When Al2PSb in P-4m2 is calculated with optPBE-vdW, the mean atomic volume is 25.4 Å3/atom.

We ran DFT (PBEsol) on Co$_5$Ru in Cmmm, No. 65 and found that its mean atomic volume is 10.8 Å3/atom.

When BeMgGe$_2$P$_4$ in I$\bar{4}$, No. 82 (-1% biaxial strain in the (110) plane) is calculated with DFT (PBEsol), the mean atomic volume is 19.3 Å3/atom.

When VZr$_3$C$_2$N$_2$ in P$\bar{6}$m2, No. 187 is calculated with PET-OMAD-S (machine-learned potential), the mean atomic volume is 11.1 Å3/atom.